Computed values

With DFT (r2SCAN), we obtain for Cu₂Pd₃Mn in P3̄m1, no. 164 a mean Bader charge (Mn) of 0.93 e, a mean Bader charge (Pd) of -0.44 e and a mean Bader charge (Cu) of 0.19 e.

Calculations on InTlLiI₃ in P2₁/m, no. 11 with r2SCAN+rVV10 yield a mean Bader charge (Li) of 0.89 e, a mean Bader charge (Tl) of 0.60 e, a mean Bader charge (In) of 0.63 e and a mean Bader charge (I) of -0.71 e.

With DFT (r2SCAN), we obtain for AlPt₅Nb in P4/mmm, no. 123 a mean Bader charge (Nb) of 1.75 e, a mean Bader charge (Pt) of -0.79 e and a mean Bader charge (Al) of 2.22 e.

Calculations on La₃SbS₆ in Cmc2₁, no. 36 with r2SCAN+rVV10 yield a mean Bader charge (La) of 1.94 e, a mean Bader charge (Sb) of 1.24 e and a mean Bader charge (S) of -1.18 e.

With r2SCAN+rVV10, we obtain for ordered InSb₀.₅As₀.₅ in I4̄2d, no. 122 a mean Bader charge (In) of 0.68 e, a mean Bader charge (Sb) of -0.55 e and a mean Bader charge (As) of -0.82 e.

Calculations on Sn5Sb4Te in Immm with r2SCAN+rVV10 yield a mean Bader charge (Sn) of 0.42 e, a mean Bader charge (Sb) of -0.38 e and a mean Bader charge (Te) of -0.58 e.

Calculations on Pu₂ZnCuO₈ in Cmmm, no. 65 with r2SCAN+U yield a mean Bader charge (Cu) of 1.30 e, a mean Bader charge (Zn) of 1.43 e, a mean Bader charge (Pu) of 2.72 e and a mean Bader charge (O) of -1.02 e.

Calculations on NbNa₂F₇ in C2/c, no. 15 with DFT (r2SCAN) yield a mean Bader charge (Na) of 0.92 e, a mean Bader charge (Nb) of 3.16 e and a mean Bader charge (F) of -0.72 e.

With DFT (r2SCAN), we obtain for ZrGa2Al in P4/mmm a mean Bader charge (Zr) of 1.14 e, a mean Bader charge (Ga) of -0.73 e and a mean Bader charge (Al) of 0.31 e.

With DFT (r2SCAN), we obtain for AgFe₂Hf₃ in P4/mmm, no. 123 a mean Bader charge (Hf) of 1.26 e, a mean Bader charge (Fe) of -1.34 e and a mean Bader charge (Ag) of -1.08 e.

Calculations on Ga₂NaRbCl₈ in R3̄, no. 148 with r2SCAN+rVV10 yield a mean Bader charge (Rb) of 0.89 e, a mean Bader charge (Na) of 0.89 e, a mean Bader charge (Ga) of 1.65 e and a mean Bader charge (Cl) of -0.64 e.

With r2SCAN+rVV10, we obtain for CdBiO₂Cl in P2₁/m, no. 11 a mean Bader charge (Bi) of 1.86 e, a mean Bader charge (Cd) of 1.30 e, a mean Bader charge (O) of -1.22 e and a mean Bader charge (Cl) of -0.71 e.

With DFT (r2SCAN), we obtain for Sc2TiTaN4 in P2/m a mean Bader charge (Sc) of 1.77 e, a mean Bader charge (Ti) of 1.83 e, a mean Bader charge (Ta) of 2.18 e and a mean Bader charge (N) of -1.89 e.

With DFT (r2SCAN), we obtain for AlRuTi₂ in P4/mmm, no. 123 a mean Bader charge (Ti) of 1.16 e, a mean Bader charge (Ru) of -1.74 e and a mean Bader charge (Al) of -0.59 e.

With DFT (r2SCAN), we obtain for GaNi₆V in P4/mmm, no. 123 a mean Bader charge (V) of 1.17 e, a mean Bader charge (Ni) of -0.27 e and a mean Bader charge (Ga) of 0.43 e.

With DFT (r2SCAN), we obtain for Ga₅Cu₃La₂ in P4̄m2, no. 115 a mean Bader charge (La) of 1.50 e, a mean Bader charge (Cu) of -0.41 e and a mean Bader charge (Ga) of -0.35 e.

Calculations on Zn₁₀MgY in Pmmm, no. 47 with DFT (r2SCAN) yield a mean Bader charge (Y) of 1.62 e, a mean Bader charge (Mg) of 1.56 e and a mean Bader charge (Zn) of -0.32 e.

Calculations on AlGaV₃ in C2/m, no. 12 with DFT (r2SCAN) yield a mean Bader charge (V) of 0.30 e, a mean Bader charge (Ga) of -0.88 e and a mean Bader charge (Al) of -0.02 e.

Calculations on PtNi₈Ca₃ in R3̄m, no. 166 with DFT (r2SCAN) yield a mean Bader charge (Ca) of 1.32 e, a mean Bader charge (Ni) of -0.33 e and a mean Bader charge (Pt) of -1.30 e.

With DFT (r2SCAN), we obtain for WRu4Al3 in I4/mmm a mean Bader charge (W) of 0.90 e, a mean Bader charge (Ru) of -1.76 e and a mean Bader charge (Al) of 2.05 e.

With DFT (r2SCAN), we obtain for Cu3OF5 in P21 a mean Bader charge (Cu) of 1.48 e, a mean Bader charge (O) of -0.94 e and a mean Bader charge (F) of -0.70 e.

Calculations on IrZr₂Hf in I4̄2m, no. 121 with DFT (r2SCAN) yield a mean Bader charge (Hf) of 0.83 e, a mean Bader charge (Zr) of 0.97 e and a mean Bader charge (Ir) of -2.77 e.

Calculations on PdIr₂Mg₃Y₃ in P6̄2m, no. 189 with DFT (r2SCAN) yield a mean Bader charge (Y) of 1.62 e, a mean Bader charge (Mg) of 1.42 e, a mean Bader charge (Ir) of -3.00 e and a mean Bader charge (Pd) of -3.12 e.

With DFT (r2SCAN), we obtain for Ca2Au3 in Immm a mean Bader charge (Ca) of 1.43 e and a mean Bader charge (Au) of -0.95 e.